Within GGA-PBEsol, O₄STe (Ima2) is found to have a median ħω of optical transitions of 6.310 eV.
Within OFR2, zirconium molybdate (ZrMo₂O₈) (C2/m) (remark: doubtful: it relaxed to a cell whose proportions differ from the given one's by over 8%) is found to have a median ħω of optical transitions of 6.201 eV.
Within r²SCAN, a neutral oxygen vacancy (next to 1 Bi and 1 Sc) in BiO₃Sc (P1̄) (30-atom cell) is found to have a median ħω of optical transitions of 5.890 eV.
Within BEEF-vdW, CuO₂Rb₅Te (P4/mmm) is found to have a median ħω of optical transitions of 4.912 eV.